We ran r2SCAN on P in an interstitial position (P_i) in orthorhombic yttrium fluoride (space group Pnma, #62) and found that its Bader charge on P for defect charge state q = -4 is -1.79 e. We ran r2SCAN on a substitutional P impurity at the As site (P_As) in Al8SbAs7 (space group F-43m, #216) (ordered-alloy host, Wyckoff position 24g, coordinated by 4 Al atoms (mean bond length 2.47 Å)) and found that its Bader charge on P for defect charge state q = 0 is -2.20 e. We ran r²SCAN+rVV10 on a substitutional P impurity at the Te site (P_Te) in cubic cadmium telluride and found that its Bader charge on P for defect charge state q = -1 is -0.84 e.